Q: What does PBEsol on r2SCAN geometries give for vacancy-mediated Mo diffusion in gold (Fm-3m) (substitutional on the Au site, paired with V_Au) (remark: not checked against measurements)?
A: The 3D migration barrier is 1.59 eV, the highest transition-state energy among the impurity hops, referenced to the ground-state impurity–vacancy complex is 1.59 eV and the Eb(solute–vacancy), with Eb > 0 for attraction is 0.03 eV.

Task: estimate the r2SCAN meta-GGA result for the Cu-for-Sc substitution at the coincidence-type interphase boundary between (111)-oriented Al3Sc and (0001)-oriented Ti (0.87 nm² of interface per solute atom, supercell with 1:4 surface cells, rotation angle 0°, in-plane strains in Ti of -1.6% and -1.6%) (remark: not checked against measurements; an idealized interface, with no sites tried inside the Ti).
Answer: E_seg at the most stable segregation site, relative to a substitutional site in bulk Al3Sc (negative if bound) -1.23 eV

Q: What does HSE06 hybrid DFT give for an N vacancy near the interface of Si3N4 on GaN(1-100) (1.3 Å into the amorphous Si3N4 from interface 2, at a site bonded to 3 Si) (remark: one site in one model; a metastable level; the defect moves or rebonds away from this site; not converged with the cell's size; this method missed its lab check)?
A: The Fermi level position above the GaN VBM where the stable charge state changes between +3 and +2 is 1.96 eV, the (+3/+2) charge transition level below the CBM of GaN is 1.25 eV, the Et − Ev (+3/+2), a-Si3N4 is 0.96 eV, the EC − Et (+3/+2, a-Si3N4) is 3.48 eV, the Fermi level position above the GaN VBM where the stable charge state changes between +2 and +1 is 1.86 eV and the (+2/+1) charge transition level below the CBM of GaN is 1.35 eV.

Q: What does CCSD(T)//ωB97X-D3(BJ) give for the gas-phase dissociative electron attachment e⁻ + Se(NH2)(OtBu) → Se(NH2)⁻ + OtBu (remark: not checked against measurements)?
A: The thermochemical onset at 0 K is 0.99 eV.